(110)-oriented W2MoGe2Si4 surface (space group I4mm, tetragonal), d_slab = 4.6 Å by HSE06 → workfunction 4.52 eV
HfTa2Mn3 (space group P4/mmm, tetragonal) by PBEsol → average volume per atom 14.3 A^3/atom
Ta2O5 (space group Cmmm), Pd substituting for Ta, 1 in 8 by HLE17 → total spin magnetic moment of the cell 1 Bohr magnetons, maximum spin magnetic moment on a single atom 0.332 Bohr magnetons
CaPd2Sn, (100) film, about 8 Å thick (on the ordered crystal's own axes), with Al for the outermost Sn by PBEsol → average nearest-neighbor distance 2.580 Å, thickness t measured between outermost atomic centres 6.306 Å, nearest-neighbor distance between a substituted site and the rest of the film 2.381 Å
Pb5SnSe6 (space group Amm2, orthorhombic), isolated sheet, 1L by rev-vdW-DF2 (remark: doubtful) → E_vac − E_CBM 3.34 eV
(100)-oriented Ir3Zn7 surface (space group C2/m, monoclinic), d_slab = 20.0 Å by PBEsol → workfunction 4.88 eV
ZrMoWO8 (space group P3m1) by LDA (remark: doubtful: it includes the strain energy of another functional's geometry) → formation energy per atom -2.66 eV atom⁻¹
Rb2ZrBr6 (space group I4/m, tetragonal), neutral Ar_i defect, 36-atom simulation cell by HSE06 → calculated max. energy gap near E_F 3.797 eV, calculated energy gap between occupied and unoccupied states 3.797 eV